DFT results

Task: estimate the HSE06 result for a rhenium dopant on a silicon site in 3C-SiC (F-43m).
Answer: distance from the Re atom to its nearest neighbour, C (charge +2) 1.93 Å, displacement of the Re atom from the lattice site (charge +2) 0.00 Å, distance from the Re atom to its nearest neighbour, C (charge 0) 1.97 Å and displacement of the Re atom from the lattice site (charge 0) 0.08 Å